First-principles data

In3Ti4V(001) (space group P4/mmm, tetragonal), terminated by Ti over V by r2SCAN => work function φ 3.4 eV
antifluorite Mg2Sn (space group Fm-3m), Sc on Mg's site, in the growth that favours it most by r2SCAN with HSE06 band edges => midgap formation energy 0.45 eV
TiFeRuGe (space group F-43m), neutral Fe vacancy, Fe-rich by r2SCAN => E_form 0.0 eV
θ-Al2O3 (space group C2/m), vacancy of Al next to interstitial H by HSE06 (remark: v_Al–H_i(-4) may not be converged; v_Al(-3) may not be converged) => association energy for (v_Al–H_i)′′′′ formed from v_Al′′′ + H_i′ (positive if bound) -0.77 eV
AlAs, S migration by the vacancy mechanism, zinc-blende, on As's site, paired with a vacancy of As, charge +2 by RPA+ on r2SCAN's orbitals (remark: The guest and the vacancy have formal charges of one sign, so they may repel, and be kept together only by the definition; this method missed its lab check) => migration energy Em for 3D transport 2.43 eV
HfSSe (space group P-3m1, trigonal), random substitutional alloy by r2SCAN+rVV10 => formation energy from the elements -1.7 eV per atom
MnP-type PRu(001), terminated by P over Ru by r2SCAN => mean in-plane tensile surface stress 2.4 N/m
Al16Fe3Pu4 (space group P4/mmm, tetragonal), neutral plutonium vacancy defect, Pu-rich by r2SCAN => E_form 3.2 eV
beta-Cu2O7P2(110), terminated by O over O and Cu, from the bulk band edges by r2SCAN => valence band maximum below the vacuum level 6.8 eV
wurtzite GaN, pair made of beryllium incorporated on the gallium sublattice and aluminum incorporated on the gallium sublattice by HSE06 => net spin magnetic moment ms at defect charge 0 1 μB, net spin magnetic moment ms at defect charge -1 0 μB
KP2S7V(001) (space group C2, monoclinic), terminated by half a plane of K over S, from the bulk band edges by r2SCAN => electron affinity 3.9 eV
ordered Mg0.4Cd0.6Se (space group I-4m2, tetragonal), selenium-on-cadmium antisite, site 2a at 0 0 0 by r2SCAN+rVV10 with HSE06 band edges (remark: further charges may be stable) => trap level Et − Ev (2+/1+) 0.26 eV, trap depth Ec − Et (2+/1+) 2.00 eV, trap level Et − Ev (1+/0) 0.64 eV, trap depth Ec − Et (1+/0) 1.61 eV, trap level Et − Ev (0/2-) 1.86 eV, trap depth Ec − Et (0/2-) 0.39 eV
Cu4HoIn(100) (space group F-43m, cubic), terminated by half a plane of Ho over 2 Cu by r2SCAN => work function φ 3.1 eV
AsBePSn(110) (space group I212121, orthorhombic), terminated by As over BeSn, from the bulk band edges by HSE06 => valence band maximum below the vacuum level 5.3 eV
C2H2AgClN2S2(001) (space group P212121, orthorhombic), terminated by S over Ag, from the bulk band edges by r2SCAN+rVV10 => valence band maximum below the vacuum level 6.0 eV
hexagonal Mn5Si3 (space group P63/mcm), (10-10) surface, ending in Si over Mn by r2SCAN => surface energy per unit area 2.1 J/m²